Simulation summary

LaEuPd4Si4 (space group P4/mmm, tetragonal) by r²SCAN -> Fermi-level density of states 0.64 per eV per atom
Y5RhTe4 (space group I4/mmm) by r2SCAN+rVV10 -> mean Bader basin volume V_Bader of Y 17.0 Å³, mean Bader basin volume V_Bader of Rh 35.4 Å³, mean Bader basin volume V_Bader of Te 39.6 Å³
BaSr2Ca (space group Pmmm, orthorhombic) by r²SCAN -> net spin moment 0.00 μB per atom
Ba3Ca5 (space group P4mm, tetragonal) by r²SCAN -> avg. Bader charge (Ba) 0.53 e, avg. Bader charge (Ca) -0.32 e